BiNaAsBr (R3m) by PBE+D3(BJ) => hole conductivity effective mass (directional harmonic mean) 0.434 m0
scandium gallium aluminum nitride (ScGaAl$_2$N$_4$) (Pm), neutral interstitial hydrogen (H$_\text{i}$), biaxially strained by +3% in (010) (hexagonal {11-20}), supercell of 32 atoms, referenced to the elemental phases by r2SCAN (remark: doubtful: it includes the strain energy of another functional's geometry) => E$_{form}$ 1.88 eV
HgCd$_2$S$_2$Se (P3m1) by HSE06@PBE => computed min. direct gap 0.958 eV
ReMoS$_3$Se (Pm), freestanding sheet, 3-layer slab by r2SCAN+rVV10 => DOS within ~0.2 eV of E$_F$ 0.506 states/eV per atom